Simulation summary

At the PBEsol on r2SCAN geometries level, amorphous Ru70Ta30 with one Ru atom replaced by In (site-averaged) (remark: the same calculation in r2SCAN missed its lab check; a learned potential made the glass; only 2 sites gave a value; sites were chosen for an easy hop of the host's atom) shows an activation energy of the vacancy hop relative to Ru's own (barrier difference less binding) of -1.14 eV.